Calculated properties

Crystal, Space group, System, Functional, Volume [Å³/atom]
rhombohedral MgZn4S5, R3m, -, PET-OMat-S (machine-learned potential), 21
orthorhombic Pb3ZrHf2O9, Cmmm, -, r2SCAN, 14
tetragonal Mg2CdSnO4, P4mm, -, MACE-MPA-0 (machine-learned potential), 15
VSnO4, Pnc2, -, rSCAN, 11
InAlP2, Cm, -, PBEsol, 23
cubic Na2Cd3Te4, P-43m, pressurized to 1 GPa, rSCAN, 33
tetragonal RhRuAl2, P4/mmm, -, PET-OMat-S (machine-learned potential), 13
tetragonal BaAg2Se2, I4/mmm, -, PET-OMAD-S (machine-learned potential), 24
Hf2ZrTiS8, P-42m, at 5 GPa, PBE, 19
tetragonal HfSnS4, P-4m2, -, vdW-DF, 23
monoclinic CoGe, C2/m, -, PET-MAD-S 1.6 (machine-learned potential), 13
MgZnTe2, P3m1, +3% biaxial strain in the (11-20) plane, PBEsol, 32